## monoclinic La2TiRuO6(11-2) (space group P21/c)
r²SCAN results
ionisation energy: 4.0 eV

## orthorhombic KSn2I4Cl(130) (space group Cmcm)
r²SCAN results
ionisation energy: 5.7 eV

## tetragonal In2TeS4(100) (space group I4/m)
r2SCAN+rVV10 results
ionisation energy: 6.3 eV

## monoclinic yttrium metaborate(100) (space group C2/c)
r2SCAN+rVV10 results
ionisation energy: 7.8 eV